r2SCAN gives Zr$_{6}$OS [R$\bar{3}$] a Zr-4d N(E$_{F}$) per eV per Zr atom of 0.56, an O-2p N(E$_{F}$) per eV per O atom of 0.034 and a S-3p N(E$_{F}$) per eV per S atom of 0.018.

r2SCAN+rVV10 predicts that NpLa$_{3}$Rb$_{3}$Se$_{8}$ [R$\bar{3}$m] has an E$_{hull}$ of 23 meV per atom, a cohesive energy (E$_{coh}$) of 4.76 eV/atom, a calculated density of 4.85 g/cm^3 and a spin-orbit-corrected formation energy per atom of -1.975 eV/atom.